The (10-10) surface of hafnium gallium phosphide (Hf₆GaP₂) (space group No. 189) (18.5 Å slab) was studied in PBEsol, where its WF equals 3.8 eV.
The (110) surface of Co₂CuAl₃ intermetallic (space group No. 123) (8.0 Å slab) was studied in HSE06, where its WF equals 4.7 eV.
Within PBEsol, the (110) surface of Sc3PdO (space group Cmcm) (9.5 Å film) is found to have a WF of 3.2 eV.
Within HSE06, the (010) surface of niobium vanadium carbide (NbVC) (space group No. 12) (6.0 Å slab) is found to have a WF of 3.3 eV.